Calculated properties

When AlBP2 [#31] is calculated with LAK, the calculated energy gap is 1.26 eV. We ran r2SCAN+SOC on La6AsP3Se2 [#5] ((100) plane strained biaxially by +2.4%) and found that its density of states within about 0.4 eV of the Fermi energy is 0.347 states/eV per atom, its strain energy is 11.95 meV per atom and its ⟨σ∥⟩ (tension positive) is 2.758 GPa. When YLaCa2 [#99] is calculated with HSE06, the θD^el is 186.7 K. When WIn2SbO8 [Cmmm] is calculated with HSE06 (remark: without LO-TO splitting), the ω_max(Γ) is 822 cm⁻¹. When BCl [P42/nmc] (at 1 GPa) is calculated with HSE06+D3, the softest optical mode frequency at q = 0 (negative if unstable) is 41.85 cm⁻¹. We ran AM05 on Ba2STe [#123] and found that its V/N is 38.0 Å³ per atom. We ran r²SCAN on InAl2RhMg2 [#12] and found that its density of states within about 0.4 eV of the Fermi energy is 0.335 states/eV per atom and its highest zone-center phonon frequency of the computed cell is 423.3 cm⁻¹. When ZnCd5Te4Se2 [#8] is calculated with GGA-PBEsol, the V/N is 31.0 Å³ per atom.